Formula & Space group & Case & Method & Remark & Result \\
\hline
tetragonal RbGaH4 & I-4m2, #119 & +3% shear strain between [001] and [110] & MACE-MPA-0 (machine-learned potential) & - & E_strained − E_unstrained -1.019 meV/atom; shear stress -0.446 GPa \\
monoclinic Ti2AgAl5 & P2, #3 & - & EAM (force field) & - & atomic volume 17 A^3/atom \\
Ge3Sn3N8 & Pm & - & DFT (PBEsol) & - & calculated lowest direct band-gap energy E_dir 0.701 eV \\
orthorhombic MnCoNi6 & Pmm2, #25 & - & PET-OMat-S (machine-learned potential) & - & arithmetic mean of the Voigt and Reuss shear moduli 82.35 GPa; Young's modulus (Voigt–Reuss–Hill average) 209.8 GPa \\
rhombohedral MgZnO2 & R-3m, #166 & -1.5% biaxial strain in the (0001) plane & DFT (PBEsol) & - & ε(0) 15 \\
rhombohedral Ru2FeNiSi8 & R3m, #160 & - & SevenNet-l3i5 (machine-learned potential) & without LO-TO splitting & highest optical phonon frequency at Γ 409 1/cm \\
tetragonal GaAl2P3 & I-4m2, #119 & +2% biaxial strain in the (100) plane & rSCAN & - & atomic volume 21 A^3/atom \\
cubic LiCdPtSn & F-43m, #216 & on the lattice of LiMgPtSn & DFT (PBEsol) & - & density of electronic states g(E) within roughly 0.2 eV on either side of the Fermi level 0.258 states/eV per atom; ⟨vF⟩ 9.963 10⁵ m/s \\